Computed values

## Zr8AsP3 in No. 107
MACE-MPA-0 (machine-learned potential) results
Voigt–Reuss–Hill shear modulus: 72.09 GPa
Hill-averaged Young's modulus: 189.1 GPa
maximum phonon frequency at Γ (simulation cell): 317.9 cm^-1
formation energy referenced to the P4/nmm phases of Zr2As and Zr2P: 7.977 meV per atom
Poisson's ratio ν_H in the Hill approximation: 0.312
aggregate compressional wave velocity V_P: 6.234 km s⁻¹

## A15 Zr3Sn in Pm-3n
MS-B86bl results
electronic density of states near the Fermi level (within about 0.4 eV): 1.250 states/eV per atom

## Mn2PtGe in No. 123
SCAN results
remark: doubtful: it includes the strain energy of another functional's geometry
heat of formation: -0.42 eV/atom

## MnZnSn in No. 129
DFT-r2SCAN results
remark: not the ground state
magnetic moment per atom: 1.16 μ_B/atom